According to r²SCAN+U, KCuCrF6 in P21/c has a closest Cu–F contact distance of 1.88 Å, a closest Cr–F contact distance of 1.89 Å and a closest K–F contact distance of 2.79 Å. According to r²SCAN, LaPt3Ge in P4mm has an elastic constant C11 of 207 GPa, an elastic constant C12 of 94.6 GPa, an elastic constant C13 of 114 GPa, an elastic constant C33 of 219 GPa, an elastic constant C44 of 57.8 GPa and an elastic constant C66 of 54.5 GPa. According to r²SCAN, AgAu2 in I41/amd has an interband ε2 at 0.5 eV of 66, an interband ε2 at 0.75 eV of 25, an interband ε2 at 1 eV of 9.0, an interband ε2 at 1.25 eV of 4.4, an interband ε2 at 1.5 eV of 2.6 and an interband ε2 at 2 eV of 1.2. According to r²SCAN, SrPtZn6 in P4/mmm has a Pt 5d orbital occupancy per atom of 9.5, a mean energy of the filled platinum 5d states measured from the Fermi level of -3.34 eV, a Zn 3d orbital occupancy per atom of 10 and a mean energy of the filled zinc 3d states measured from the Fermi level of -7.38 eV. According to r²SCAN, Ca3Ir3Zn in Cmcm has a mean Bader atomic volume of calcium of 14.1 Å^3, a mean Bader atomic volume of iridium of 30.0 Å^3 and a mean Bader atomic volume of zinc of 17.8 Å^3. According to r²SCAN, YCu9Ag2 in R-3m has a mean atomic volume of 13.9 Å³/atom. At the r²SCAN level, Ce2N2H in P-3m1 shows a ρλ product along the least favorable axis of 106 ×10⁻¹⁶ Ω m² and a current spin polarisation P of 100 %. According to r²SCAN, La2Ag3Al4Sn in P-4m2 has a N_5d(EF) of La in states/(eV·La atom) of 0.76, a N_4f(EF) of La in states/(eV·La atom) of 0.074, a N_4d(EF) of Ag in states/(eV·Ag atom) of 0.060, a N_3p(EF) of Al in states/(eV·Al atom) of 0.30, a N_5s(EF) of Sn in states/(eV·Sn atom) of 0.026 and a N_5p(EF) of Sn in states/(eV·Sn atom) of 0.19. At the r²SCAN level, Nd3Tl in Pm-3m shows a real dielectric function ε1(633 nm) of -9.1 and an imaginary dielectric function ε2(633 nm) of 23. At the r²SCAN level, NbIn in I4/mmm shows a CIELAB lightness L* of 78, an a* of 2, a CIELAB b* (+ yellow, − blue) of -1 and a chroma C* of 3. According to r²SCAN, La3RuIn in P-1 has a ρλ product along the least favorable axis of 40.4 ×10⁻¹⁶ Ω m² and a current spin polarisation P of 12 %. At the r²SCAN level, MgMnRh2 in P4/mmm shows a net spin moment of 0.00 μB per atom. At the r²SCAN level, Mg6PdGa in I4/mmm shows an unscreened plasma energy of the conduction electrons of 6.45 eV, a lowest principal unscreened plasma frequency of 5.83 eV, a lowest plasmon energy ħω_pl of 11.71 eV, a localised surface plasmon Q factor (−ε1/ε2) for 633 nm light of 1.5, a percentage of solar radiation absorbed by an opaque slab of 19 % and a daylight transmission at 10 nm thickness of 19 %. At the r²SCAN level, RbVO(SO4)2 in P212121 shows a calculated band gap Eg of 1.96 eV. At the r²SCAN level, Sc2Ti4Si3N3 in C2/c shows a ρλ product along the least favorable axis of 30.9 ×10⁻¹⁶ Ω m². According to r²SCAN, Y3Mg3C in Fd-3m has a mean Bader atomic volume of yttrium of 19.6 Å^3, a mean Bader atomic volume of magnesium of 26.6 Å^3 and a mean Bader atomic volume of carbon of 23.8 Å^3.